## intermetallic Ba₄Sr₃Ca₂ [C2/m, No. 12]
r2SCAN results
site moments (Ca): 0.03 μB